DFT results

- Ag2SbCl8 in C2/m: r2SCAN+rVV10 unscreened plasma frequency 1.44 eV, RMS Fermi velocity 3.77 ×10⁵ m/s, ρλ 89.6 ×10⁻¹⁶ Ω m², smallest intraband plasma frequency 0.08 eV, maximum plasma frequency 2.48 eV, ρλ product along the best axis 30.1 ×10⁻¹⁶ Ω m²